## CeLa2Cs2O6 in C2/m, No. 12
r2SCAN results
average Bader volume of Cs: 35.1 Å^3
average Bader volume of La: 19.9 Å^3
average Bader volume of Ce: 16.6 Å^3
average Bader volume of O: 17.9 Å^3

## ScCuKS3 in P21/m, No. 11
r2SCAN results
unscreened free-carrier plasma energy ħω_p: 1.76 eV
unscreened plasma energy (minimum over polarisation directions): 0.73 eV
energy of the lowest-lying plasmon: 15.61 eV
solar absorptance αs (opaque): 79 %
visible transmittance T_vis at a film thickness of 10 nm: 82 %
spectral extent of optical hyperbolicity: 0.27 eV

## NiSrS2 in P4/nmm, No. 129
r2SCAN results
Ni quadrupolar coupling constant CQ (absolute value): 15.0 MHz
highest zero-field quadrupole resonance frequency of the Ni nuclei: 7.51 MHz

## K2ICl in R-3m, No. 166
HSE06 results
computed smallest valence-to-conduction band separation at the same k-point: 4.90 eV
bandgap calculated with spin–orbit coupling (SOC): 4.56 eV
computed smallest direct gap including spin–orbit coupling (SOC): 4.56 eV

## Zn2PdSr8 in C2/m, No. 12
r²SCAN+rVV10 results
principal EFG component Vzz at the Pd site: 2.24 ×10²¹ V/m²
asymmetry parameter of the electric field gradient at Pd: 0.96
Pd quadrupolar coupling constant CQ (absolute value): 35.8 MHz
highest zero-field quadrupole resonance frequency of the Pd nuclei: 9.53 MHz
principal EFG component Vzz at the Zn site: -4.00 ×10²¹ V/m²
asymmetry parameter of the electric field gradient at Zn: 0.79

## NiB2F8 in C2/c, No. 15
r²SCAN+U+rVV10 results
magnetic polarization J: 0.18 T

## NaRh6Si4 in P-6m2
r2SCAN results
average Bader volume of Na: 8.0 Å^3
average Bader volume of Rh: 17.3 Å^3
average Bader volume of Si: 11.1 Å^3

## C7H4ONBr in P21
r²SCAN+rVV10 results
occupation n_2p per N atom: 3.3
occupied N 2p band centre relative to the VBM: -3.48 eV
occupation n_4p per Br atom: 5.0
occupied Br 4p band centre relative to the VBM: -2.44 eV

## Na2Ni2MnO6 in C2/m
r²SCAN+U results
CBM effective mass: 4.60 m_0

## Co6LiP4 in P-6m2, No. 187
r2SCAN results
ρλ figure of merit along the worst transport axis: 36.2 ×10⁻¹⁶ Ω m²

## KEuSe2O8 in P-1, No. 2
HSE06 results
computed smallest valence-to-conduction band separation at the same k-point: 3.14 eV

## Ti20Ge9Sb3 in Pm, No. 6
r2SCAN results
ρλ figure of merit along the worst transport axis: 39.3 ×10⁻¹⁶ Ω m²

## C11H9BrO4 in P21, No. 4
r²SCAN+rVV10 results
valence-band separation Ev1 − Ev2: 0.00 eV

## C14H16AlNS2 in P-1, No. 2
r²SCAN + spin-orbit coupling results
spin-splitting energy ΔE (VB): 0.00 meV
coefficient α of the SOC-induced valence-band spin splitting: 0.00 eV Å
magnitude of the conduction-band spin splitting: 0.00 meV
k-linear conduction-band spin-splitting coefficient: 0.00 eV Å

## UBa3NaS6 in R-3c, No. 167
r²SCAN+rVV10 results
maximum integrated spin magnetization within an atomic sphere: 1.17 μB
average spin splitting in the highest 1 eV of occupied states: 0.009 eV
mean spin-splitting energy over the first 1 eV of the unoccupied bands: 0.009 eV
energy of the most stable non-altermagnetic spin configuration with respect to the most stable altermagnetic one: -0.4 meV per magnetic atom

## K2CuC2O6 in Fdd2, No. 43
r2SCAN results
μ_Cu: 0.66 μB

## Mn3MgF8 in Pm-3m, No. 221
r²SCAN+U results
CBM effective mass: 0.50 m_0

## Mn2Y3N6 in I4/mmm, No. 139
r2SCAN results
average net Bader charge per Y atom: 2.06 e
average net Bader charge per Mn atom: 1.54 e
average net Bader charge per N atom: -1.54 e

## Er(IO3)3·2H2O in P-1, No. 2
r²SCAN+rVV10 results
heat of formation: -1.12 eV per atom

## Sn2Au4CaBa in R-3m, No. 166
r2SCAN results
plasma frequency ωp: 4.06 eV
r.m.s. Fermi speed: 6.09 ×10⁵ m/s
ρ·λ: 19.4 ×10⁻¹⁶ Ω m²
smallest intraband plasma frequency: 2.88 eV
ħω_p (max): 4.54 eV
ρ × λ (best axis): 16.0 ×10⁻¹⁶ Ω m²

## BiAm3 in P63/mmc, No. 194
r²SCAN+rVV10 results
net spin moment: 5.57 μB/atom

## BaCsPS4 in Pnma, No. 62
r²SCAN+rVV10 results
bulk modulus B0: 26 GPa

## SnBi3Ag3S8 in R-3m, No. 166
r2SCAN results
bulk modulus divided by modulus of rigidity: 2.91
longitudinal acoustic velocity: 3.70 km s⁻¹
shear-wave speed cs: 1.80 km s⁻¹
average acoustic velocity: 2.02 km s⁻¹
Debye temperature TD: 211 K
amorphous limit of the lattice thermal conductivity: 0.50 W m-1 K-1

## Rh4La3P4 in Immm, No. 71
r2SCAN results
Fermi-level DOS projected onto La 5d orbitals (per eV per La atom): 0.46
Fermi-level DOS projected onto La 4f orbitals (per eV per La atom): 0.061
Fermi-level DOS projected onto Rh 4d orbitals (per eV per Rh atom): 0.37
Fermi-level DOS projected onto P 3p orbitals (per eV per P atom): 0.19

## PbNaCsF6 in P312, No. 149
HSE06 results
computed band gap Eg: 5.76 eV

## Zr6BP2 in P-62m, No. 189
r2SCAN results
average Bader volume of Zr: 16.6 Å^3
average Bader volume of B: 16.3 Å^3
average Bader volume of P: 23.0 Å^3

## CsRbNbCl6 in P-31c
r²SCAN+rVV10 results
principal EFG component Vzz at the Cs site: 6.28 ×10²¹ V/m²
asymmetry parameter of the electric field gradient at Cs: 0.18
Cs quadrupolar coupling constant CQ (absolute value): 0.521 MHz
highest zero-field quadrupole resonance frequency of the Cs nuclei: 0.111 MHz
principal EFG component Vzz at the Rb site: 2.55 ×10²¹ V/m²
asymmetry parameter of the electric field gradient at Rb: 0.10

## 4H-CrBaO3
r²SCAN+U results
average net Bader charge per Ba atom: 1.61 e
average net Bader charge per Cr atom: 2.00 e
average net Bader charge per O atom: -1.20 e

## Ag2LiPSe4 in I-4, No. 82
r2SCAN results
principal EFG component Vzz at the Li site: -0.047 ×10²¹ V/m²
asymmetry parameter of the electric field gradient at Li: 0.00
Li quadrupolar coupling constant CQ (absolute value): 0.046 MHz
highest zero-field quadrupole resonance frequency of the Li nuclei: 0.023 MHz
principal EFG component Vzz at the P site: -0.11 ×10²¹ V/m²
asymmetry parameter of the electric field gradient at P: 0.00

## RbCePo2 in P63/mmc
r²SCAN+rVV10 results
electron DOS mass mde: 22 m_0
effective density of states for electrons at room temperature: 2.6e+21 cm⁻³
spacing of the two lowest conduction bands in the spin channel of the CBM: 0.00 eV
mh* (DOS): 27 m_0
effective valence band density of states (300 K): 3.5e+21 cm⁻³
E(VB) − E(VB−1) in the spin channel of the valence-band maximum: 0.00 eV

## Sr4Mg3 in I4/mmm
r2SCAN results
volume: 40.2 Å³/atom

## CdZn4S5 in P3m1
r2SCAN results
modulus of rigidity: 29.6 GPa
E: 78.1 GPa
Poisson ratio (ν): 0.32
volumetric mass density: 4.29 g cm⁻³
bulk modulus (K): 72.7 GPa
universal elastic anisotropy index: 0.28